First-principles data

With LAK on r²SCAN geometries, we obtain for an O atom (bonded to 2 In, 1 Ga and 1 Zn; 3.07 Å from the defect) at an O vacancy (charge 0; the missing O was bonded to 2 In and 2 Zn; nearest metals In at 1.6 Å, In at 1.9 Å, Zn at 2.4 Å, Zn at 3.1 Å and Ga at 3.6 Å) in low-density non-crystalline InGaZnO$_{4}$ (mass density 5.53 g/cm³) (remark: such values missed their lab check; a learned potential made the glass) a quadrupole coupling C_Q of ¹⁷O of 3.84 MHz.